Computed values

monoclinic HfO2, substitutional tin impurity at the hafnium site (Sn_Hf), charge -1, spin 1/2, about C1 symmetry, nucleus: O with 3 Hf at 2.09 to 2.21 Å and 1 Sn at 2.36 Å, 2.36 Å from the atom with the most spin; HSE06 hybrid DFT (remark: this charge is never the stable one); principal ¹⁷O hyperfine value (smallest in size) -55.2 MHz; principal ¹⁷O hyperfine value (middle in size) -55.5 MHz; principal ¹⁷O hyperfine value (largest in size) -73.8 MHz; core-polarization part of the isotropic ¹⁷O hyperfine coupling 3.95 MHz
alpha-quartz SiO2 (space group No. 154), hydrogen-aluminum pair (H_i–Al_Si), charge -1, spin 1/2, about C1 symmetry, nucleus: O with 2 Si at 1.60 to 1.63 Å, 2.41 Å from the atom with the most spin; HSE06 hybrid DFT (remark: this charge is never the stable one); principal ¹⁷O hyperfine value (smallest in size) -9.75 MHz; principal ¹⁷O hyperfine value (middle in size) -9.82 MHz; principal ¹⁷O hyperfine value (largest in size) -21.6 MHz; core-polarization part of the isotropic ¹⁷O hyperfine coupling 2.71 MHz